Calculated properties

* CoSi2 (space group Fm-3m, #225), solute Ir atoms, chemical-potential range limited by precipitation of the pure elements or by vacancies forming spontaneously, without other compounds as competing phases: optB86b-vdW on r2SCAN geometries (remark: the same calculation in r2SCAN missed its lab check; this route is in doubt) equilibrium activation energy of diffusion by Co vacancies, from its most stable site (Co-rich) 5.09 eV, equilibrium activation energy of diffusion by Si vacancies, from its most stable site (Co-rich) 3.75 eV, equilibrium activation energy of diffusion by Co vacancies, from its most stable site (Si-rich) 3.04 eV, equilibrium activation energy of diffusion by Si vacancies, from its most stable site (Si-rich) 5.73 eV
* bare tetragonal SrTiO3(001), TiO2-ended, ordered monolayer of the sulfonic acid C4H10O3S (R-SO3H → RSO3* + H*, R = butyl, H* on a surface anion), 3.3 molecules/nm², 1 per cell: r2SCAN+rVV10 on rev-vdW-DF2 geometries (remark: not checked against measurements) reaction energy per molecule (from the uncoated surface and the gas, negative if favourable) -3.32 eV
* bare TiN(100), one impact of a neutral 5 eV O atom, incident along the normal, on a line that passes 1.08 Å from N at the top and 1.12 Å from Ti 0.2 Å below the top, slab at 0 K, at the moment of the greatest force on the projectile: r2SCAN (remark: not checked against measurements; one trajectory, not a mean) potential energy (relative to the slab at rest and the projectile far away) 1.73 eV
* α-cristobalite SiO2(101) surface with 4.9 single silanol groups per nm², band of the symmetric Si-C stretch of CH3 bonded to Si (one mode per cell) at the reacting site after the step O-H* + SiMe3(NEt2) → O-SiMe2(NEt2)* + CH4, simulation cell of 1.6 nm²: r2SCAN+rVV10 (remark: such values missed their lab check in r2SCAN+rVV10; the product may have lower forms; less sure, as it couples to atoms that were held) harmonic wavenumber 606 cm-1
* the gas-phase dissociation ScCl2(NEt2)⁺ → ScCl(NEt2) + Cl⁺: ωB97M-V//ωB97X-D3(BJ) (remark: not checked against measurements) dissociation energy at 0 K 10.47 eV
* pristine Ru(0001), band of the wag of H bonded to Ru and Si (the higher in wavenumber of 2 such; one mode per cell) at the reacting site before the step Cl* + SiH3* → SiH3Cl (earlier: SiH3Cl dissociates at its bond to Cl), simulation cell of 1.0 nm²: r2SCAN+rVV10 share of the named motion in the band 72 %
* hydrogen transfer to the surface (CH3* → CH2* + H*) on Si-terminated NiSi2(111) with an initial Si adatom density of 15.6 nm⁻², A = 1.15 nm²: RPBE//rev-vdW-DF2 (remark: the barrier may be too high, as the path starts above the reactants' lowest state; the surface itself rearranges) energy of the transition state less that on the clean surface, both relative to the gas 0.30 eV
* chlorinated monoclinic HfO2(-111), with 2.3 terminal Cl and 6.9 bridging Cl per nm², one impact of a neutral 50 eV Ar atom, incident along the normal, on a line that passes 0.48 Å from Cl 1.1 Å above the top and 1.72 Å from Hf 0.6 Å below the top, slab at 0 K, depths below the host's highest atom, negative above it: r2SCAN molecular dynamics (remark: one trajectory, not a mean) kinetic energy of the projectile (at 39.7 fs) 5.33 eV, kinetic energy of the projectile (at 92.7 fs) 0.89 eV, kinetic energy of the projectile (at 131.1 fs) 2.58 eV, kinetic energy of the projectile (at 165.2 fs) 2.91 eV, kinetic energy of the projectile (at 201.2 fs) 3.03 eV
* zinc-blende SiGe (space group F-43m), Co on Si's site, an ordered alloy, charge -2, spin 3/2, about Td symmetry, nucleus: Si with 4 Ge at 2.39 to 2.41 Å, 3.92 Å from the atom with the most spin, mean of 12 alike: PBEsol on HSE06 geometries net spin on the atom (in its Voronoi cell) 0.026 electrons
* (111) surface of germanium with every outermost atom terminated by a single hydrogen atom, etch step (*Ge)GeHF2 + HF(g) → *GeH + GeHF3(g) (HF breaking the last Ge-Ge back bond), in-plane cell area of 1.25 nm²: RPBE//r2SCAN+rVV10 (remark: not checked against measurements) adsorption energy before reaction (negative if bound) -0.14 eV, reaction energy (from the separated reactants to the separated products) -0.12 eV, reaction energy (from the separated reactants to the adsorbed products, before desorption) 0.04 eV, desorption energy of the gaseous product -0.16 eV
* Rh (space group Fm-3m, #225), randomly distributed Ru_Rh substitutional defects, concentration of 25.0 per 100 host sites: PBEsol typical distance from Ru to the nearest Ru 2.62 Å, typical distance from Ru to the nearest Rh 2.63 Å, typical distance from Rh to the nearest Rh 2.65 Å
* reaction Co(iPr-amd)2(g) + Si2H6(g) → Co(s) + 2 SiH3N(C(CH3)(NCH(CH3)2))(CH(CH3)2)(g), iPr-amd: N,N'-diisopropylacetamidinate: rev-vdW-DF2 (remark: this method missed its lab check, putting depositions too far uphill) electronic reaction energy -2.42 eV, reaction free energy with each gas at 1 bar (200 °C) -2.39 eV, reaction free energy with each gas at 1 bar (300 °C) -2.40 eV, reaction free energy with each gas at 1 bar (400 °C) -2.40 eV
* C2H4 adsorbed on bare Al(111), coverage 0.91 per nm², intact: vdW-DF2 (remark: the slab relaxes otherwise than in r2SCAN+rVV10) shortest bond from adsorbate C to surface Al 2.03 Å
* O vacancy in the near-interface region of SiO2 on polar-face Al0.25Ga0.75N, 1.0 Å into a-SiO2 from interface 1, where SiO2 meets the metal-polar (0001) face of Al0.25Ga0.75N, neighbours: 1 Al, 1 Si: HSE06 (remark: one site in one model; a metastable level; includes a wider rearrangement of the stack; this method missed its lab check; includes rebonding) vertical level above valence band of Al0.25Ga0.75N (charge +1 to +2) 0.01 eV, relaxation energy after the vertical transition (charge +1 to +2) 2.63 eV, mass-weighted displacement ΔQ between the charge states (+2/+1) 16.8 amu^½ Å
* ordered Mg0.25Zn0.75Se (space group P-43m, #215), germanium incorporated on the magnesium sublattice, ordered alloy: DD-RSH-CAM highest stable charge 2 e, lowest stable charge 0.00 e
* product complex of the gas-phase protolysis Pt(MeCp)(CH3)3 + CH3CH2OH → Pt(CH3CH2O)(CH3)3 + MeCpH, singlet; MeCpH: 1-methylcyclopentadiene: ωB97X-D3(BJ) H-C distance (bond that the reaction forms) 1.10 Å, H-C Mayer bond order (bond that the reaction forms) 0.92
* ordered Hf0.5Zr0.5O2 (space group Pc, #7), lanthanum-nitrogen pair (La_Hf–N_O), polar orthorhombic phase, Hf and Zr in alternate (001) planes, charge +1, spin 1/2, on the O site with 2 Hf and 2 Zr at a mean 2.19 Å, about C1 symmetry, nucleus: N with 1 O at 1.36 Å, 1 Hf at 2.15 Å, 1 Zr at 2.15 Å and 1 La at 2.64 Å, part of the defect and with the most spin: HSE06 (remark: this charge is never the stable one) principal ¹⁴N hyperfine value (smallest in size) -10.0 MHz, principal ¹⁴N hyperfine value (middle in size) -12.4 MHz, principal ¹⁴N hyperfine value (largest in size) 94.9 MHz, core-polarization part of the isotropic ¹⁴N hyperfine coupling -35.3 MHz
* hafnium on the zinc site with added hydrogen near the interface of a-Al2O3 on a-InGaZn4O7, distance from interface 1 into the amorphous InGaZn4O7: 2.3 Å: HISS (remark: one site in one model; its depth differs with its charge; not checked against measurements) binding energy (positive if bound) relative to a free H atom (Fermi level at the VBM of amorphous InGaZn4O7) 5.13 eV, binding energy (positive if bound) relative to a free H atom (Fermi level at mid-gap of amorphous InGaZn4O7) 3.43 eV
* gaseous Rh(SiH2Cl)(EtCp)Cl(CO): ωB97X-D3(BJ) dipole moment 5.02 D
* Ni(CO)4* → Ni(CO)3* + CO* over NiAl(110) terminated by Al and Ni, C2H5 precoverage 4.3 nm⁻², A = 0.94 nm²: r2SCAN+rVV10//rev-vdW-DF2 (remark: the same calculation in rev-vdW-DF2 missed its lab check on clean surfaces' barriers; the layer rearranges into a higher form than its reference, and a lower one may exist; any barrier to entering the layer is left out) energy of the transition state relative to the gas-phase reactant -1.86 eV
* amorphous In-Ga-Zn oxide (In:Ga:Zn = 1:2:1), O atom (bonded to 3 Ga; 3.06 Å from the defect) at an O vacancy holding one H (charge -1; as H on metal; the missing O was bonded to 1 In and 2 Ga; nearest metals Ga at 1.7 Å, Ga at 2.1 Å, Ga at 2.5 Å, In at 3.2 Å and In at 3.4 Å): r2SCAN (remark: not checked against measurements; a learned potential made the glass; metals trap two of the electrons, and in HSE06 such forms are almost never as stable as charge +1; includes a lasting rearrangement of the glass; without the cell's charged background, about 0.2 eV higher per unit of positive charge; with the core hole its sign may differ) initial-state O 1s binding-energy shift (relative to its element's mean in the defect-free film) 0.00 eV, initial-state O 1s binding-energy shift (relative to the same atom without the defect) 0.05 eV
* 2H-WSe2, niobium-phosphorus pair (Nb_W–P_Se), 2H polytype, at the measured lattice, charge 0, atom: Nb with 1 P at 2.43 Å and 5 Se at 2.56 to 2.59 Å, part of the defect: r2SCAN ΔSCF (remark: such values missed their lab check, which had only other elements) core-level Nb 3d binding-energy shift (relative to Nb on W's site at charge -1) 0.17 eV, initial-state part of the Nb 3d shift (relative to Nb on W's site at charge -1) 0.26 eV, final-state (screening) part of the Nb 3d shift (relative to Nb on W's site at charge -1) -0.09 eV
* ferroelectric TaLiO3 (space group R3c, #161), cobalt incorporated on the lithium sublattice, each chemical potential set to the energy per atom of the pure element: HSE06 (remark: not converged with the cell's size; an unsure finite-size correction; a hybrid suits this metal reservoir poorly; not checked against measurements) formation energy with Fermi level at valence band top (charge +6) -5.83 eV
* bixbyite In2O3, manganese incorporated on the indium sublattice, In site surrounded by 6 O atoms averaging 2.18 Å away, m_tot(q = +1) = 3 μB, m_tot(q = 0) = 4 μB, q = 0 not in its ground-state configuration: HISS (remark: such values missed their lab check) vertical emission energy if radiative (electron capture at charge +1) 0.09 eV, vertical photoionization energy (electron release from charge 0) 2.91 eV